[HSE06] c-In₂O₃, Fᵢ-V_In (remark: v_In–F_i(0) can rearrange into a lower defect; the host may rearrange around v_In–F_i(0); v_In–F_i can rearrange into a lower defect): metastable acceptor level (-1/0) above E_v = 2.05 eV, metastable acceptor level (-1/0) below E_c = 0.55 eV